Calculated properties

We ran HISS on V5W3Pd4 (Imm2) (remark: doubtful: it includes the strain energy of another functional's geometry) and found that its total energy with respect to the I4mm configuration with 50% unlike-atom pairs is -79.45 meV/atom.